## orthorhombic CaAuIn in Pnma, #62, (100) facet, 14.6-Å-thick slab
HSE12 results
N(E) within ~0.2 eV of EF: 0.370 states/eV per atom

## Co3PtNi2, (100)-oriented slab, around 11 Å in thickness, indices relative to the ordered structure's axes, outermost Ni exchanged for Cu
PBEsol results
N(E) within ~0.2 eV of EF: 1.113 states/eV per atom
spin polarisation near the Fermi level: -67.11 %
maximum spin magnetic moment on a single atom: 1.933 Bohr magnetons

## LaY4Al2, (11-20)-oriented slab, around 8 Å in thickness, indices relative to the ordered structure's axes, outermost Al exchanged for In
LDA results
N(E) within ~0.2 eV of EF: 1.243 states/eV per atom

## cubic Ra2LuMoO6 in Fm-3m, #225, (110) facet, 5.9-Å-thick slab
r2SCAN+D3(BJ) results
N(E) within ~0.2 eV of EF: 0.535 states/eV per atom